Computed values

HISS run on O at an interstitial site near the interface between (11-20)-oriented 4H-SiC and its SiO2 overlayer, a-SiO2, 0.0 Å from interface 1, bonding 3 Si (charge +2) / 2 Si (charge -2), E_F = E_v of 4H-SiC, vs. the O2 molecule (remark: one site in one model; not checked against measurements) finished: E^f (q = 0) = -1.18 eV
HSE06 on r2SCAN geometries run on AlN (P63mc), Sc on Al's site at the threading screw (c-type) dislocation, Burgers vector [0001], line along [0001], lowest core structure found, one defect per 10.0 Å of line (remark: the same calculation in r2SCAN missed its lab check in Si) finished: binding energy to the dislocation in charge state 0 (positive = attractive) = 2.48 eV
r2SCAN+rVV10 run on freestanding (001)-oriented ZrO2 thin film 6 cation layers thick, cut from the ferroelectric orthorhombic Pca2_1 phase, polar axis c, with 1 × (O²⁻ added on the positive face and O²⁻ taken off on the negative face) per 27 Å² cell, faces named by its polarization as cut (remark: not checked against measurements; the film left that phase as it relaxed, and what it became depends on the search) finished: surface excess stress per side of the slab, parallel to the 5.06 Å cell axis (negative if compressive) = 0.82 N/m, excess in-plane normal force per unit width per face perpendicular to the 5.06 Å cell edge (positive in tension) = 4.56 N/m, excess shear stress per face along the 5.06 Å cell edge (absolute value) = 5.12 N/m
ωB97X-D3(BJ) run on the gas-phase abstraction Nb(CH3O)5 + Cl → Nb(CH3O)4(HCHO) + HCl finished: S(products) − S(reactants) at 298 K and 1 bar = 31.2 J/(mol K), change in zero-point energy on reaction = -20.9 kJ/mol
DFT (r2SCAN) run on amorphous mixed oxide of indium, gallium and zinc in the atomic proportions 10:1:1, O atom (bonded to 4 In; 3.52 Å from the defect) at interstitial H (charge -1; as H on metal; nearest metals Zn at 1.8 Å, In at 1.9 Å, In at 2.9 Å, In at 3.3 Å and In at 3.4 Å) (remark: such values missed their lab check; a learned potential made the glass; the structure isn't a minimum in HSE06; usually not the lowest form at this charge) finished: ¹⁷O NMR quadrupolar coupling parameter C_Q = -2.71 MHz, EFG asymmetry parameter η = 0.45
rev-vdW-DF2 run on SiCl adsorbed on the Si-terminated Mo3Si(110) surface pre-covered by 4.4 Cl nm⁻², 1.35 nm² surface supercell finished: net atoms-in-molecules (AIM) charge of the adsorbate = -0.19 e, adsorption-induced work function change = 0.04 eV, ω_max of the adsorbate (harmonic) = 569 cm^-1
r2SCAN+rVV10 run on otherwise H-covered Ge(001)-2×1, reaction Ge2H6(g) → Ge2H5* + H* (dissociative adsorption; Ge2H5 goes to the Ge atom and H to the Sn atom) at the two atoms of one dimer (bare Ge and bare Sn), 2.56 nm² cell finished: ΔE_ZPE of the intrinsic activation barrier (adsorbed state → TS) = -0.08 eV, zero-point energy correction to the transition-state energy relative to the separated reactants = -0.07 eV, change in zero-point energy on adsorption, before reaction = 0.01 eV, ZPE correction to the reaction energy, separated reactants → product = 0.00 eV
B3LYP-D4/C-PCM with no outer waters run on aqueous [Hg(C3H3O4)(H2O)4]⁺ ion, distorted trigonal bipyramidal, singlet, ligand bound by 1 carboxyl O, protonated at carboxyl O; ligand, in any protonation state: malonate finished: bond length r(O-H) at the H bearing the most positive charge = 0.973 Å, zero-point energy correction = 426.1 kJ/mol, co-ordination number of the mercury centre = 5
HSE06 on r2SCAN geometries run on amorphous In-Ga oxide (In:Ga = 1:2), O atom (bonded to 1 In and 2 Ga at 1.88 to 2.18 Å), defect-free, quenched sample 4 (remark: such values missed their lab check; a learned potential made the glass) finished: ¹⁷O NMR quadrupolar coupling parameter C_Q = 6.00 MHz
RPBE//r2SCAN+rVV10 run on Ge(100)-(2×1), with one H on each dimer atom, etch step (*Ge)2(*GeH)Ge• + F2(g) → (*Ge)2(*GeH)GeF + F(g) (the dangling bond taking F from F2), 1.28 nm² cell (remark: r2SCAN+rVV10 missed its lab check on barriers; no saddle was found; other bonds change too; semilocal DFT tends to lower or remove radicals' barriers) finished: overall E_a (max. rise from any state to a later one, incl. desorption) = 3.06 eV
DFT (r2SCAN) run on alpha-Al2O3 (R-3c), interstitial Ti finished: nearest-neighbour distance d_NN of Ti (neighbour: O), charge -2 = 2.12 Å
DFT (r2SCAN) run on rutile GeO2, manganese interstitial (remark: this charge state isn't settled) finished: nearest-neighbour distance d_NN of Mn (neighbour: O), charge +2 = 1.90 Å
PBEsol ΔSCF on r2SCAN+rVV10 geometries run on pristine GaN (10-10) facet, surface Ga atom (bonded to 3 N, and to Cl of the adsorbate; level with the adsorbate-free surface's top heavy atom) beside intact adsorbed AlMe2Cl, θ = 1.01 nm⁻² (remark: its lab check passed, but had no case like this; its calibration, in a metal, may not carry over; at best metastable, as a reacted form is lower) finished: BE(Ga 2p3/2) relative to E_vac of the surface prior to adsorption (single-line experimental calibration) = 1122.26 eV
hybrid DFT (HSE06) run on α-quartz SiO2 (P3221), S on O's site next to Sn on Si's site, net spin 0 μB at charge +2 and 1 μB at charge +1, in a metastable form at charge +1 (remark: it has rearranged away from the named sites; one charge is never the lowest (negative U); one vibration describes it poorly; such barriers missed their lab check, and real ones can be far lower) finished: Marcus activation energy for electron capture by the defect in charge state +2 = 2.26 eV, E_b,p (classical, CC diagram, q = +1 before capture) = 0.08 eV, Marcus hole-capture barrier, q = +1 = 0.01 eV
DFT (r2SCAN) run on 4H-SiC, arsenic–chlorine defect pair (As_Si–Cl_C), h site of Si, k site of C, net magnetization 0 μB in the +2 charge state and 1 μB in the +1 charge state, +1 charge state in a metastable structure (remark: such energies were too low in their lab check) finished: vertical emission energy for radiative electron capture at charge state +2 = 0.32 eV, E_opt (vertical), electron photoionization to the conduction band from charge +1 = 1.34 eV, vertical optical emission energy, defect to valence band, charge +1 before capture = 1.26 eV, Franck-Condon photoionization energy for hole release from charge +2 = 2.29 eV
DFT (r2SCAN) run on substitutional W on the Al sublattice at the (211) twin boundary in θ-CuAl2, 0.74 nm² per solute atom (remark: not checked against measurements) finished: effect of solute on work of separation, per solute atom, Rice-Wang (positive = cohesion-enhancing, negative = embrittling), ground-state solute site on either fracture surface = 0.66 eV, ΔW_sep (solute at its lowest-energy fracture-surface site) = 0.14 J/m², surface segregation energy from a substitutional site in bulk CuAl2, solute at its most stable site on either fracture surface (negative if bound) = -0.16 eV
PBEsol on r2SCAN geometries run on NbB2 (P6/mmm, no. 191), vacancy-mediated silver diffusion, Nb-site substitutional–vacancy pair, vacancy also on the Nb site (remark: the same calculation in r2SCAN missed its lab check; an upper bound) finished: activation energy of diffusion at a fixed vacancy concentration = 5.64 eV
DFT-PBEsol run on Mo(110) with no preadsorbed species, band of the wag of NH2 bonded to two Mo (mixed with the twist of NH2 bonded to two Mo; the lower in wavenumber of 2 such; one mode per cell) at the reacting site after the step N2H4 → NH2* + NH2* (N2H4 dissociates at its N-N bond), 1.1 nm² supercell (remark: not checked against measurements; the product may have lower forms) finished: out-of-plane IR intensity per cell = 0.0 km/mol
r2SCAN + one-dimensional multiphonon theory with HSE06 coupling run on diamond cubic Si, arsenic–fluorine defect pair (As_Si–F_i), net magnetization 0 μB (q = +2), 1 μB (q = +1) (remark: one charge is never the lowest (negative U); the pair isn't bound at some charges; such values missed their lab check badly, and real capture can be far faster) finished: direct NMP hole capture cross section, 300 K, charge state +1 = 8.3e-18 cm²
DFT (r2SCAN) run on amorphous In-Ga-Zn oxide (In:Ga:Zn = 1:3:2), O atom (bonded to 1 In, 2 Ga and 1 Zn; 2.70 Å from the defect) at interstitial H (charge -1; as a hydroxyl; nearest metals Zn at 2.4 Å, Ga at 2.4 Å, In at 2.7 Å, Zn at 2.8 Å and Zn at 2.8 Å) (remark: not checked against measurements; a learned potential made the glass; metals trap two of the electrons, and in HSE06 such forms are almost never as stable as charge +1; without the cell's charged background, about 0.2 eV higher per unit of positive charge; with the core hole its sign may differ) finished: O 1s binding energy shift without final-state effects, relative to the O average in the defect-free film = -0.46 eV, O 1s binding energy shift without final-state effects, relative to the same atom in the absence of the defect = -0.06 eV
HSE06 on r2SCAN+rVV10 geometries run on layered hexagonal (held flat) AlN with Dy on 25% of the cation sites, stress-free, one quasi-random Al36Dy12N48 cell (remark: this method missed its lab check; 4f levels left out) finished: calculated VBM–CBM gap (counting any defect levels) = 2.59 eV
DFT (r2SCAN) run on GaAs (F-43m, no. 216), O_i at the As-terminated core of the 30° Shockley partial, Burgers vector 1/6⟨112⟩, line along ⟨110⟩, glide plane (111), core structure: glide set, with its core atoms paired along the line, one defect per 16.0 Å of line finished: nearest-neighbour distance of O in the bulk, charge state 0 = 1.75 Å, Löwdin charge of O in the bulk, charge state 0 = -0.73 e, V_rel in bulk (charge state 0) = 13.2 Å^3
HSE06 on r2SCAN geometries run on amorphous ternary oxide containing indium and zinc in a mole ratio of 1 to 2, In atom (bonded to 6 O; 3.73 Å from the defect) at an O vacancy with one H 2.5 Å away (charge -1; as H on metal; the missing O was bonded to 1 In and 3 Zn; the metals nearest to the vacant site are In at 1.6 Å, Zn at 1.8 Å, Zn at 1.8 Å, Zn at 2.1 Å and In at 3.4 Å) (remark: such values missed their lab check, which had only other elements; a learned potential made the glass; it may ionize in a larger cell; metals trap two of the electrons, and in HSE06 such forms are almost never as stable as charge +1) finished: C_Q(¹¹⁵In) = -148 MHz
DFT (r2SCAN) run on amorphous mixed oxide of indium, gallium and zinc in the atomic proportions 3:2:1, In atom (bonded to 5 O; 3.64 Å from the defect) at an O vacancy (charge +2; the missing O was bonded to 1 In, 1 Ga and 1 Zn; nearest metals Ga at 2.1 Å, Zn at 2.1 Å, In at 2.2 Å, Ga at 3.1 Å and Ga at 3.3 Å) (remark: such values missed their lab check, which had only other elements; a learned potential made the glass) finished: C_Q(¹¹⁵In) = -216 MHz, EFG asymmetry parameter η = 0.83